Computed values

crystal & symmetry & system & method & remark & ionization potential (IP) [eV] & experiment \\
\hline
Zn2HgSSe2 & Cm & (010) surface, 8.0 Å thick layer & DFT (LDA) & - & 5.88 & - \\
NbPo2H & R3m & sheet, 2 layers & r2SCAN+rVV10+SOC & - & 4.28 & - \\
KGeF2Cl & P2_1/m & (010) surface, 8.8 Å thick layer & vdW-DF-C09 & - & 6.03 & - \\
ZnSn2O3 & Pmn2_1 & free-standing 2D crystal, 1 ML & HLE16 & - & 6.46 & - \\
Ga2InSb3 & Cmc2_1 & (010) surface, 11.4 Å thick layer & hybrid DFT (HSE06) & - & 4.80 & - \\
MoWSeTe3 & - & neutral tungsten monovacancy in a sheet, 36 atoms per supercell & hybrid DFT (HSE06) & doubtful & 4.97 & - \\
ZnMgTe2 & - & film with its surfaces parallel to the (110) planes, thickness: approx. 11 Å & hybrid DFT (HSE06) & - & 6.02 & - \\
In5AsSb4 & Cm & (010) surface, 9.1 Å thick layer & DFT (r2SCAN) & - & 4.85 & - \\
barium oxide & - & film with its surfaces parallel to the (10-10) planes, thickness: approx. 8 Å & rev-vdW-DF2 & - & 3.02 & - \\
Pb2CaBr6 & C2/m & free-standing 2D crystal, 2-layer & DFT (LDA) & - & 7.09 & - \\
ScIn2N3 & Immm & (010) surface, 9.3 Å film & SCAN+rVV10 & - & 4.32 & - \\
SnPtS3Se & Cm & sheet, 1 layer & DFT (LDA) & doubtful & 6.32 & - \\
InMnCsCl6 & P312 & (11-20) surface, 9.8 Å thick layer & r2SCAN+rVV10 & - & 6.40 & - \\
rhombohedral gallium fluoride & - & (10-10) surface, 4.3 Å thick layer & HISS & doubtful: the cells may differ in a second way, such as a distortion that only some of them made, so their differences needn't come from the stated change & 12.66 & - \\
CuBaSb & P6_3/mmc & (11-20) surface, 4.5 Å thick layer & N12 & - & 3.04 & - \\
HfTlS2F & P2_1/m & (010) surface, 3.6 Å thick layer & DFT (PBEsol) & - & 6.13 & - \\
RuPS & P2_1/c & (100) surface, 16.0 Å thick layer & DFT (LDA) & - & 5.40 & - \\
GaInS2 & Cm & free-standing 2D crystal, 2-layer & r2SCAN+D3(BJ) & doubtful & 5.76 & - \\
AuTlI6 & C2/m & (100) surface, 7.2 Å thick layer & DFT (PBEsol) & - & 5.65 & - \\
BiSeI & Pnma & (010) surface, 4.2 Å film & DFT (r2SCAN) & - & 6.34 & BiSeI (Pnma): ionisation energy = 6.3 eV (approximate, BiOI contamination on sample surface) \\
SrSiAs2 & I-42d & (110) surface, 5.0 Å film & DFT (r2SCAN) & - & 4.55 & - \\
TiTl2LiCl6 & P-3m1 & (10-10) surface, 17.8 Å thick layer & DFT (r2SCAN) & - & 4.69 & - \\
AgV2O6 & P-1 & (110) surface, 9.9 Å thick layer & HISS & - & 8.55 & - \\
Ca2BaP2 & P-3m1 & (10-11) surface, 3.6 Å thick layer & r2SCAN+D3(BJ)-ATM+SOC & - & 3.30 & - \\
SrCuInSe3 & P21/m & (010) surface, 8.1 Å film & DFT (r2SCAN) & - & 5.19 & - \\
LiZnCl3 & - & sheet & DFT (LDA) & - & 7.99 & - \\
HfSn2SiO6 & R3 & free-standing 2D crystal, 2-layer & r2SCAN+rVV10 & doubtful & 5.09 & - \\
ZnCdO2 & Pna2_1 & (100) surface, 8.8 Å thick layer & optPBE-vdW & - & 5.66 & - \\
Bi3SbGa2Te9 & Cm & sheet, 1 layer & r2SCAN+rVV10 & doubtful & 5.12 & - \\
Pb2STe & R3m & (11-20) surface, 12.8 Å thick layer & MS0 & - & 4.74 & - \\
GaAgMg2Se4 & I-42m & (100) surface, 14.9 Å thick layer & mBEEF & - & 6.34 & - \\
SnPb2SSe2 & P-3m1 & (11-20) surface, 4.2 Å thick layer & DFT (r2SCAN) & - & 4.75 & - \\